PBE0-D3(BJ) on r²SCAN+rVV10 geometries predicts that the reaction Ge-S + HBr → Ge-Br + H-S of one molecule with one Ge-S bond in amorphous GeS2 network (one site chosen for a low-lying TS, d(Ge–S) = 2.21 Å, ∠Ge–S–Ge = 99°, 4 S on the attacked Ge, 2 Ge on the leaving S) (remark: a learned potential made the glass) has a calculated gap of the cell at Γ (before the molecule comes) of 3.29 eV and a calculated gap of the cell at Γ (with the molecule beside it, before it reacts) of 3.33 eV. PBE0-D3(BJ) on r²SCAN+rVV10 geometries gives the reaction Al-O + NH3 → Al-NH2 + H-O of one molecule with one Al-O bond in amorphous Al2SiO5 (at one 1.8 Å bond picked as typical, with the attacked Al bonded to 4 O, and the leaving O to 3 Al at angles of 123° and 127° to the bond) (remark: a learned potential made the glass; the attacked bond doesn't fully break) a calculated gap of the cell at Γ (at the transition state) of 6.54 eV and a calculated gap of the cell at Γ (in the product) of 6.47 eV.